DFT results

Compound; Symmetry; Case; Method; Result
LiCuO2; C2/m; -; HSEsol; "calculated min. direct gap 2.86 eV; calculated density 4.72 g cm⁻³; E_hull (compound itself excluded from the hull) 20 meV per atom"
BaPb2F6; I4/mmm; -; DFT (r2SCAN); "calculated density 6.79 g cm⁻³; E_hull (compound itself excluded from the hull) 6 meV per atom; atomisation energy per atom 4.53 eV per atom"
Tl2BeBr4; P42/mcm; -; DFT (r2SCAN); calculated energy band gap 3.7 eV
Rb3Co2O5; C2/m; transition: Néel; r2SCAN+U fit to orders; "Curie-Weiss temperature from energy mapping -1318 K; magnon bandwidth from energy mapping 136 meV; magnon velocity vm by energy-mapping analysis 48.4 km s⁻¹"